An O atom (bonded to 3 Ga; 3.61 Å from the defect) (the lower in coupling of 2 such) at interstitial H (charge -1; as a hydroxyl; nearest metals Ga at 2.4 Å, Ga at 2.6 Å, Ga at 3.0 Å, Ga at 3.4 Å and Ga at 3.4 Å) in non-crystalline Ga₂O₃ was studied in LAK on r²SCAN geometries (remark: such values missed their lab check; a learned potential made the glass; metals trap two of the electrons; includes a lasting rearrangement of the glass), where its quadrupole coupling C_Q of ¹⁷O equals 5.16 MHz.
Within HSE06 on r²SCAN geometries, an O atom (bonded to 1 In, 1 Ga and 2 Zn; 1.91 Å from the defect) at interstitial H (charge +1; as a hydroxyl; nearest metals Zn at 2.4 Å, Zn at 2.4 Å, Zn at 2.5 Å, Zn at 2.7 Å and In at 2.7 Å) in non-crystalline In–Ga–Zn oxide with [In]:[Ga]:[Zn] = 1:1:4 (remark: such values missed their lab check; a learned potential made the glass) is found to have a quadrupole coupling C_Q of ¹⁷O of 2.48 MHz.